compound	space group	functional	result
cubic Al3GaAs4	Pm-3m, no. 221	r2SCAN meta-GGA	N(E) within ~0.4 eV of E_F 0.376 states/eV per atom
α-SnO	P4/nmm	PBE+rVV10L	N(E) within ~0.2 eV of E_F 0.037 states/eV per atom